First-principles data

Task: estimate the r²SCAN result for scandium monosilicide [Pnma].
Answer: electron phonon coupling lambda 0.22, three lowest branches share of lambda 17 %, superconducting temperature 0.00 K, superconducting temperature anisotropic 0.00 K, Sommerfeld coefficient with phonon enhancement 2.6 mJ/(K² mol of formula units) and states of both spins at Fermi level 0.45 per eV per atom

Q: What does r²SCAN+SOC give for p-type transport in calcium titanium oxide Ca4Ti3O10 [Pbca] (remark: The holes are so heavy that they may hop rather than move in bands, which the calculation assumes)?
A: The Seebeck coefficient at 300 K (doping 1e+18 per cm³) is 786 μV/K, the Seebeck coefficient at 300 K (doping 1e+19 per cm³) is 588 μV/K, the Seebeck coefficient at 300 K (doping 1e+20 per cm³) is 389 μV/K and the Seebeck coefficient at 300 K (doping 1e+21 per cm³) is 189 μV/K.

Q: What does r²SCAN+SOC give for p-type transport in Sr10(PO4)6S [P-3] (remark: The holes are so heavy that they may hop rather than move in bands, which the calculation assumes)?
A: The Seebeck coefficient at 900 K (doping 1e+18 per cm³) is 755 μV/K, the Seebeck coefficient at 900 K (doping 1e+19 per cm³) is 556 μV/K, the Seebeck coefficient at 900 K (doping 1e+20 per cm³) is 357 μV/K and the Seebeck coefficient at 900 K (doping 1e+21 per cm³) is 146 μV/K.

Task: estimate the r²SCAN+U result for Bi5V2O12 [C2] (remark: has imaginary modes; without LO-TO splitting).
Answer: highest zone-center phonon frequency 735 cm⁻¹

Q: What does HSE06+SOC give for p-type transport in calcium scandium titanium oxide CaSc2TiO6 [R3]?
A: The Seebeck coefficient at 600 K (doping 1e+18 per cm³) is 819 μV/K, the Seebeck coefficient at 600 K (doping 1e+19 per cm³) is 620 μV/K, the Seebeck coefficient at 600 K (doping 1e+20 per cm³) is 422 μV/K and the Seebeck coefficient at 600 K (doping 1e+21 per cm³) is 228 μV/K.

Q: What does r²SCAN give for the zirconium titanium nitride ZrTi7N8 [Fm-3m]?
A: The phonon energy below which half of the resistivity at 77 K lies is 22 meV.

Task: estimate the r²SCAN result for AlTi4N3 MAX phase.
Answer: vibrational free energy (50 K) 72 meV/atom, vibrational free energy (100 K) 71 meV/atom, vibrational free energy (200 K) 66 meV/atom, vibrational free energy (298 K) 53 meV/atom, vibrational free energy (600 K) -20 meV/atom and vibrational free energy (1000 K) -172 meV/atom

Q: What does r²SCAN+U give for BaFe2(P2O7)2 [P-1] (600 K)?
A: The lattice thermal conductivity is 1.8 W/(m K), the isotopically pure lattice thermal conductivity is 1.8 W/(m K), the lattice thermal conductivity in 100 nm grains is 1.6 W/(m K), the lattice thermal diffusivity is 0.67 mm²/s, the isochoric heat capacity is 2.63 MJ/(m³ K) and the heat capacity weighted anharmonic linewidth percent of frequency is 3.4.

Task: estimate the r²SCAN result for YSn2 [Cmcm].
Answer: mean linear thermal expansion at 300 K 14.4 ppm/K, mean linear thermal expansion from 300 to 1000 K 14.8 ppm/K, fully quasi harmonic thermal expansion at 300 K 15.6 ppm/K, electrons part of thermal expansion 0.1 ppm/K, mean Gruneisen parameter at 300 K 1.67 and thermal pressure at 300 K 2.6 MPa/K

Q: What does r²SCAN+U give for BaCrAsO6 [P312]?
A: The mean on site force constant (Ba) is 82 N/m, the mean on site force constant (Cr) is 511 N/m, the mean on site force constant (As) is 511 N/m and the mean on site force constant (O) is 239 N/m.

Task: estimate the r²SCAN+rVV10 result for potassium thioarsenite [P213].
Answer: mean phonon frequency (K) 114 cm-1, mean phonon frequency (As) 166 cm-1 and mean phonon frequency (S) 196 cm-1

Q: What does r²SCAN+U give for the silver cobalt indium fluoride AgCoInF6 [P-31c] (300 K)?
A: The frequency below which heat is carried (50%) is 40 cm-1 and the frequency below which heat is carried (90%) is 172 cm-1.

Q: What does r²SCAN+rVV10 give for BiGaTe [Pm] (at 600 K)?
A: The lattice thermal conductivity is 1.2 W/(m K), the isotopically pure lattice thermal conductivity is 1.2 W/(m K), the lattice thermal conductivity in 100 nm grains is 0.92 W/(m K), the lattice thermal diffusivity is 1.0 mm²/s, the isochoric heat capacity is 1.18 MJ/(m³ K) and the heat capacity weighted anharmonic linewidth percent of frequency is 2.4.

Task: estimate the r²SCAN result for the zinc indium aluminum oxide ZnInAlO4 [Cmcm].
Answer: rms displacement along one axis at 0 K (Zn) 0.043 Å, rms displacement along one axis at 0 K (In) 0.032 Å, rms displacement along one axis at 0 K (Al) 0.043 Å and rms displacement along one axis at 0 K (O) 0.054 Å

Task: estimate the r²SCAN and r²SCAN+rVV10 result for strontium selenogallate [Cccm].
Answer: static dielectric constant 9.7

Task: estimate the r²SCAN result for the rubidium technetium fluoride Rb2TcF6 [P-3m1].
Answer: rms displacement at 298 K (Rb, c) 0.141 Å, rms displacement at 298 K (Rb, perpendicular to c) 0.130 Å, rms displacement at 298 K (Tc, c) 0.113 Å, rms displacement at 298 K (Tc, perpendicular to c) 0.101 Å, rms displacement at 298 K (F, c) 0.152 Å and rms displacement at 298 K (F, perpendicular to c) 0.144 Å

Task: estimate the r²SCAN result for Cu2MnAlSe4 [I-4].
Answer: mean phonon frequency (Cu) 128 cm-1, mean phonon frequency (Mn) 171 cm-1, mean phonon frequency (Al) 296 cm-1 and mean phonon frequency (Se) 152 cm-1

Q: What does r²SCAN give for the vanadium gallium carbide V3GaC [Cmcm]?
A: The mean phonon frequency (V) is 251 cm-1, the mean phonon frequency (Ga) is 198 cm-1 and the mean phonon frequency (C) is 633 cm-1.

Q: What does HSE06+SOC give for holes in Na5P3O10 [C2/c] (remark: The holes are so heavy that they may hop rather than move in bands, which the calculation assumes)?
A: The Seebeck coefficient at 600 K (doping 1e+18 per cm³) is 841 μV/K, the Seebeck coefficient at 600 K (doping 1e+19 per cm³) is 642 μV/K, the Seebeck coefficient at 600 K (doping 1e+20 per cm³) is 444 μV/K and the Seebeck coefficient at 600 K (doping 1e+21 per cm³) is 242 μV/K.

Task: estimate the HSE06+SOC result for electrons in Zn2GeSiAs4 [I-42m].
Answer: highest power factor over relaxation time (300 K) 3.6 ×10¹⁰ W/(m K² s), highest power factor over relaxation time (600 K) 12 ×10¹⁰ W/(m K² s) and highest power factor over relaxation time (900 K) 30 ×10¹⁰ W/(m K² s)

Task: estimate the r²SCAN result for Na2SrMg(PO4)2 [C2/c].
Answer: vibrational free energy (50 K) 80 meV/atom, vibrational free energy (100 K) 79 meV/atom, vibrational free energy (200 K) 69 meV/atom, vibrational free energy (298 K) 53 meV/atom, vibrational free energy (600 K) -31 meV/atom and vibrational free energy (1000 K) -195 meV/atom

Q: What does r²SCAN give for Zn2InSbO6 [R3] (600 K)?
A: The lattice thermal conductivity (a) is 2.8 W/(m K), the lattice thermal conductivity (b) is 2.8 W/(m K) and the lattice thermal conductivity (c) is 2.7 W/(m K).

Task: estimate the r²SCAN result for alpha-dizirconium oxide phosphate.
Answer: isochoric specific heat at 298 K 0.550 J/(g K)

Q: What does r²SCAN give for the indium aluminum nitride InAlN2 [Pmc21] (600 K)?
A: The lattice thermal conductivity is 30 W/(m K), the isotopically pure lattice thermal conductivity is 30 W/(m K), the lattice thermal conductivity in 100 nm grains is 14 W/(m K), the lattice thermal diffusivity is 10 mm²/s, the isochoric heat capacity is 2.92 MJ/(m³ K) and the heat capacity weighted anharmonic linewidth percent of frequency is 0.92.